Simulation summary

Formula, Space group, System, experiment, Theory, Remark, Result
tetragonal ordered InP0.5As0.5(110) surface, "I-42d, No. 122", 6.4 Å thick film, -, DFT-PBE, -, calculated lowest direct band-gap energy E_dir 0.909 eV
cubic YSn3, -, -, -, PET-OMAD-S (machine-learned potential), -, volume 25.1 Å3/atom
rhombohedral intermetallic NiFe, "R-3m, No. 166", -, "Fe0.5Ni0.5 (alloy, Fm-3m): ordered moment = 2.6 μB (for Fe, neutron diffraction and magnetometry)", DFT-PBEsol, -, DOS near EF (about ±0.2 eV) 0.911 states/eV per atom; average Fermi velocity 3.434 10⁵ m/s; electron spin polarization in an energy window around EF -45.78 %; maximum site-projected spin moment 2.379 μ_B
monoclinic In2O3 (indium oxide), "P21/m, No. 11", -, "In2O3 (cubic bixbyite, Ia-3): optical gap = 3.75 eV", DFT-PBEsol, -, calculated energy gap 0.38 eV
trigonal CSi2, "P-3m1, No. 164", "substitutional As impurity at the C site, sublattice concentration 1/8", -, DFT-PBE, -, DOS near EF (about ±0.4 eV) 0.223 states/eV per atom
monoclinic ordered In0.6Ga0.4Sb(100) surface, "C2, No. 5", 20.1 Å thick film, -, DFT-PBEsol, -, CBM depth below vacuum 4.09 eV
InAlO3, R32, "neutral O interstitial, 40-atom cell, from the pure elements", -, PBEsol+D3, doubtful: it includes the strain energy of another functional's geometry, energy of formation 1.27 eV
Ti5Ge3, P63/mcm, -, -, DFT (LDA), -, DOS near EF (about ±0.4 eV) 0.791 states/eV per atom
trigonal YSc2N3 (yttrium scandium nitride), "P-3m1, No. 164", -, -, PET-OMat-S (machine-learned potential), -, B0 177 GPa
tetragonal ZrTi2N3 (zirconium titanium nitride), "I4/mmm, No. 139", -, -, MACE-MPA-0 (machine-learned potential), -, volume 10.7 Å3/atom
monoclinic In2AlP3 (indium aluminum phosphide), "Cc, No. 9", "(010) surface, 10.5 Å thick film", -, HSE06@PBE, -, calculated energy gap 2.18 eV
beta-Ga2O3(100) surface, "C2/m, No. 12", 6.0 Å thick film, -, DFT-PBE, doubtful: it includes the strain energy of another functional's geometry, surface energy 0.52 J/m²
orthorhombic ordered Sc0.25Al0.75N, "Pmm2, No. 25", "neutral vacant Sc site, simulation box of 32 atoms", -, DFT-r2SCAN, -, total magnetization of the cell 3 μ_B; maximum site-projected spin moment 0.502 μ_B
C14 ZrAl2(10-10) surface, "P63/mmc, No. 194", 13.7 Å thick film, -, DFT-PBEsol, -, E_vac − EF 3.88 eV
Co2TiSnO6, R3, -, -, rigid-ion Morse (force field), -, transverse elastic wave velocity in the polycrystal 3.402 km/s; Debye temperature derived from elastic moduli 508.4 K
orthorhombic ordered WGe0.75Si1.25, "Amm2, No. 38", "substitutional Sn impurity at the Ge site (site 2 of 3), sublattice concentration 1/6", -, r2SCAN+SOC, -, DOS near EF (about ±0.4 eV) 0.156 states/eV per atom